First-principles data

At the evGW0@PBEsol level, W3S2Se2Te2 (P3m1) (P3m1 order with 8% unlike pairs) shows a computed bandgap of 1.0 eV.

At the r2SCANh level, monoclinic germanium(IV) sulfide (P2₁/c) shows a computed bandgap of 3.6 eV. In the lab, GeS2 (phase not stated) shows a band gap of 3.4 eV.

At the PBE0 level, monoclinic NaGaCl₃Br (Cm) (-3.6% strain applied along the [010] axis) shows a computed bandgap of 6.0 eV.

According to PBEsol, trigonal Pb₅ZnSTe₅ (P3m1) has a computed bandgap of 0.5 eV.

According to HSE06, tetragonal MnFe₃Ni₁₂ (P4/mmm) (-0.5% strain applied along the [110] axis) has a computed bandgap of 0.0 eV.

At the TM level, monoclinic MoTiSSe₃ (Pm) (constrained to the HfTiSSe₃ lattice) shows a computed bandgap of 0.0 eV.

At the WC level, trigonal CsMnOsO₆ (P312) shows a computed bandgap of 0.0 eV.

According to HSE06, Cd3MnS3Se (Amm2) has a computed bandgap of 1.9 eV.